With HSE06 ΔSCF on r²SCAN+rVV10 geometries, we obtain for a surface Al atom (bonded to 3 O, and to N of the adsorbate; 0.4 Å above the adsorbate-free surface's top heavy atom) beside reacted SiH3(NiPr2) (split into C6H16NSi (on Al and O) and H (on Al)) on bare α-Al2O3(0001) (coverage 0.73 per nm²) (remark: its lab check passed, but had no case like this; its calibration, in a metal, may not carry over; other products may be lower) a BE(Al 2p3/2) relative to E_vac of the surface prior to adsorption (single-line experimental calibration) of 78.91 eV.